Calculated properties

| Compound | Symmetry | Case | Theory | Remark | Result |
|---|---|---|---|---|---|
| Rh | Fm-3m | cleavage through a sheet of interstitial H in the (111) plane, 5.33 H per nm² or 1 per 3 primitive cells of the plane, neutral cell, cut between atomic planes 2.19 Å apart | r²SCAN | r2SCAN probably overstates the clean faces' magnetism | segregation energy per H atom from the bulk to the relaxed fracture surface (negative for an embrittler) -0.85 eV; relative change in relaxed cleavage energy compared with the pristine crystal -15.9 % |
| homogeneous gas-phase step V(N(CH3)2)4 + CH3 ⟶ CH4 + V(CH3NCH2)(N(CH3)2)3 | - | - | transition-state theory with Eckart tunneling on ωB97M-V//ωB97X-D3(BJ) | not checked against measurements | log10 per-collision reaction probability (HPL, 100 °C) -7.5; log10 per-collision reaction probability (HPL, 200 °C) -6.8; log10 per-collision reaction probability (HPL, 300 °C) -6.3; log10 per-collision reaction probability (HPL, 400 °C) -5.9 |
| Si(100)-(2×1), with one OH and one H on each dimer, and every OH on the same side of the row | - | C atom (in C2H6Ga; bonded to 3 H and Ga; one of 2 alike) of the adsorbed product of the step O-H* + GaMe3 → O-GaMe2* + CH4, coverage 0.85 per nm² | r²SCAN ΔSCF on r²SCAN+rVV10 geometries | its lab check passed, but had no case like this; the surface is metastable, as it has a lower form; the product may have lower forms | C 1s BE (vs. E_vac of the adsorbate-free surface, one-point calibration to experiment) 288.33 eV |
| monoclinic ZrO2(010) between TiN(001) electrodes with 5.5 more O per nm² | - | Ti atom (bonded to 5 N at 1.93 to 2.16 Å and 1 F at 2.45 Å; bonded to the added F; 2.2 Å into the electrode from the electrode's outer plane) at interstitial F (2.4 Å into the electrode from the electrode's outer plane) in a stack | LAK ΔSCF on r²SCAN geometries | atoms' shifts narrowly missed their lab check; one small model of the interface; includes a wider rearrangement of the stack; atoms move off their sites | Ti 2p3/2 CEBE (zero at E_F, scale calibrated to one measured line) 454.97 eV; ΔE_B(Ti 2p) relative to the electrode-interior average without the defect 0.06 eV |
| a-SiO2 functionalized with OH at 4.1 groups/nm² | - | surface O atom (bonded to H and Si, and to Ru of the adsorbate; donating an H bond to O; 1.6 Å below the adsorbate-free surface's top heavy atom) beside the adsorbed product of the step O-H* + O-Ru(EtCp)* → (O)2Ru* + EtCpH (earlier: Ru(EtCp)(dmpd) binds at O-H and loses dmpd as Hdmpd; dmpd = 2,4-dimethylpentadienyl), at a coverage of 0.69/nm² | r²SCAN on r²SCAN+rVV10 geometries | one small patch, and a learned potential made the glass; the surface is metastable, as it has a lower form; the product may have lower forms | O Bader charge (ground state) -1.42 e; q_Bader(O) with the core hole (hole charge included) -0.88 e |
| an O vacancy with added H and F near the interface of SiO2 on the polar faces of 4H-SiC | - | 0.9 Å into the amorphous SiO2 from interface 1, the Si face, (0001), of 4H-SiC against SiO2 | HSE | one site in one model; shallow levels aren't counted; its depth differs with its charge | thermodynamically stable charge state with E_F at the 4H-SiC valence band maximum 2 e; thermodynamically stable charge state with the Fermi level at the 4H-SiC CBM 0.00 e |
| luzonite Ga0.75Al0.25As | - | substitutional Re on the Ga site (Re_Ga), atomically ordered alloy, growth limit most favourable to defect formation, rhenium and gallium chemical potentials of 0 and -0.75 eV, respectively, measured from the elements | r²SCAN with HSE06 band edges | not checked against measurements | E_form at the VBM (q = +2) 2.03 eV; E_form at the VBM (q = +1) 2.06 eV; E_form at the VBM (q = 0) 2.53 eV; E_form at the VBM (q = -1) 4.16 eV; defect formation energy at mid-gap 2.53 eV |
| post-abstraction complex for RhH(PF3)4 + O → Rh(PF3)4 + OH (gas phase) | - | triplet multiplicity | PBE0-D3(BJ)//ωB97X-D3(BJ) | not checked against measurements | H − H(separated reactants) at 298 K -126.3 kJ/mol |
| rutile SnO2(110) fluorinated to a coverage of 9.3 F atoms/nm² | - | reaction Sn* + 4 F* + 2 CH3CN(g) → Sn vacancy + SnF4(CH3CN)2(g) at a top Sn atom (originally bonded to 5 O and 1 F), cell area 1.29 nm² | ωB97M-V//r²SCAN+rVV10 | not checked against measurements; sensitive to the slab's thickness | energy of the overall reaction per atom removed 4.67 eV |
| (Li, Hf) co-doped layered hexagonal AlN with 2.08% Li and 4.17% Hf on the cation sites, layers held flat | - | zero stress, one Al45Hf2LiN48 special quasirandom structure (SQS) | GGA-PBEsol | not checked against measurements | relative energy (wurtzite phase = 0) 142.8 meV per formula unit |
| amorphous In-Ga-O with In:Ga = 2:1 | - | In atom (bonded to 6 O; 2.54 Å from the defect) at interstitial H (charge -1; as a hydroxyl; nearest metals In at 2.5 Å, Ga at 2.7 Å, In at 2.8 Å, In at 2.8 Å and Ga at 2.9 Å) | HSE06 on r²SCAN geometries | such values missed their lab check, which had only other elements; a learned potential made the glass; it may ionize in a larger cell; metals trap two of the electrons, and in HSE06 such forms are almost never as stable as charge +1; includes a lasting rearrangement of the glass | nuclear quadrupole interaction constant C_Q(¹¹⁵In) 129 MHz |
| 3C-SiC | - | P-vacancy pair (P_Si–V_C), 3C polytype, charge +2, spin 1/2, about C3v symmetry, nucleus: Si with 4 C at 1.87 to 1.91 Å, 3.03 Å from the atom with the most spin, mean of 3 alike | HSE | the isotropic part lacks core polarization | ²⁹Si principal hyperfine coupling constant (smallest in magnitude) -15.6 MHz; median-magnitude eigenvalue of A(²⁹Si) -16.0 MHz; ²⁹Si HF tensor principal value A_ii (largest in magnitude) -25.5 MHz |
| tetragonal (P42/nmc) HfO2 co-doped with 6.25 at.% Ca and 12.5 at.% Ta (cation basis) | - | zero stress, one Hf26Ta4Ca2O64 special quasirandom structure (SQS) | GGA-PBEsol | not checked against measurements; the tetragonal cell is distorted, and is tetragonal only on average | ⟨ε_∞⟩ 5.11 |
| amorphous In2O3 | - | O atom (bonded to 3 In; 3.13 Å from the defect) at interstitial H (charge +1; as a hydroxyl; nearest metals In at 2.4 Å, In at 2.6 Å, In at 2.7 Å, In at 2.9 Å and In at 3.0 Å) | r²SCAN | such values missed their lab check; a learned potential made the glass | ¹⁷O quadrupole coupling constant (C_Q) 4.54 MHz; quadrupolar asymmetry parameter η_Q 0.64 |
| alpha-Al2O3 | R-3c | Ge-Mg pair (Ge_Al–Mg_Al), charge -1, spin 1/2, about C3 symmetry, nucleus: Mg with 6 O at 1.95 to 2.11 Å, part of the defect, 2.72 Å from the atom with the most spin | r²SCAN on HSE06 geometries | this charge is never the stable one; the isotropic part lacks core polarization | ²⁵Mg isotropic hyperfine coupling constant 0.38 MHz; axial component b of the ²⁵Mg hyperfine tensor (A_∥ = A_iso + 2b) -0.10 MHz |
| Co on an Al site at the Σ7 (321)[-111] symmetric tilt grain boundary of CsCl-structured RuAl | - | area per solute atom of 1.00 nm² | GGA-PBEsol | not checked against measurements | Rice-Wang strengthening energy per solute atom (positive = strengthening, negative = embrittling), solute left at its as-cleaved site 0.51 eV |
| amorphous In-Ga-Zn oxide (In:Ga:Zn = 1:4:1) | - | Zn atom (bonded to 4 O at 1.90 to 2.16 Å), defect-free, quenched sample 8 | HSE06 on r²SCAN geometries | such values missed their lab check; a learned potential made the glass | ⁶⁷Zn NMR quadrupolar coupling parameter C_Q -28.4 MHz |
| orthorhombic HfO2 | Pca2_1 | substitutional W on the Hf site (W_Hf), overall spin moment 0 μB when the defect charge is +2, 1 μB when it is +1 | HISS | such values missed their lab check | reorganization energy in charge state +2, from the optimized geometry of charge state +1 1.05 eV; S_HR in charge state +2, from the geometry of charge state +1 22; ħΩ (charge +2, +2/+1 configuration coordinate) 40 meV; reorganization energy in charge state +1, from the optimized geometry of charge state +2 1.07 eV; S_HR in charge state +1, from the geometry of charge state +2 23; ħΩ (charge +1, +2/+1 configuration coordinate) 39 meV |
| ZnO (P63mc) with P on 1.39% of the Zn sites (5.9×10²⁰ cm⁻³) | - | periodic array of neutral dopants, at the undoped r2SCAN lattice, site symmetry 3m, no spin-orbit coupling | TASK on r²SCAN geometries | the same calculation in HSE06 missed its lab check | band-filling shift of the absorption edge for as many electrons in the rigid bands of the dopant-free host 1.584 eV; m*_opt (undoped host, rigid bands, same electron concentration) 0.506 m₀; unscreened Drude plasma frequency of the pure host with equivalent rigid-band electron doping 2.19 eV |
| wurtzite AlN alloyed with Li and Hf at 8.33% and 16.7% of the cation sites, respectively | - | 0 GPa, one Al36Hf8Li4N48 quasirandom supercell, spatially uniform +P to −P switching through P6_3/mmc | r²SCAN+rVV10 | not checked against measurements | ΔE_sw (switching barrier) 104.3 meV per formula unit; energy of the polarization-reversed state with respect to the starting state, for a fixed dopant arrangement 3.2 meV per formula unit; ferroelectric polarization P_s along c, half of the total reversal 2P_s 119.7 μC/cm² |
| CH3* → CH2* + H* on the Al-terminated NiAl(100) surface | - | - | optB88-vdW//rev-vdW-DF2 | the same calculation in rev-vdW-DF2 missed its lab check | activation energy (E_a) relative to the adsorbed reactant state 1.34 eV |
| amorphous Ga-Zn-O with Ga:Zn = 1:1 | - | O atom (bonded to 1 Ga and 3 Zn at 1.94 to 2.15 Å), defect-free, melt-quenched sample 8 | HSE06 on r²SCAN geometries | such values missed their lab check; a learned potential made the glass | ¹⁷O quadrupole coupling constant (C_Q) 2.47 MHz |
| Al(acac)(CH3)2(a) → Al(CH3)2(a) + acac(a) on platinum (111) | - | acac: acetylacetonate | harmonic transition-state theory on RPBE//rev-vdW-DF2 | a bond is so stretched that an adsorbate may be little more than its pieces; a reactant or product has no intact minimum; further bonds break past the saddle; the reactant is unbound in this method, so this means little | log10 of the forward rate constant in s⁻¹ at 200 °C 9.7; log10 of the forward rate constant in s⁻¹ at 300 °C 10.6; log10 of the forward rate constant in s⁻¹ at 400 °C 11.2 |
| O_i point defect near the interface of a-HfO2 on a-In3GaZn2O8 | - | a-HfO2 side, 5.1 Å from interface 1, nearest neighbors 3 Hf and 1 O (q = +2), 3 Hf (q = -2) | HSE | one site in one model; a metastable level; includes a wider rearrangement of the stack; the defect moves or rebonds away from this site; this method missed its lab check | (-1/-2) charge transition level above the VBM of amorphous In3GaZn2O8 0.90 eV; CTL (-1/-2) depth below the a-In3GaZn2O8 CBM 1.37 eV; (-1/-2) charge transition level above the VBM of amorphous HfO2 1.34 eV; CTL (-1/-2) depth below the a-HfO2 CBM 4.21 eV |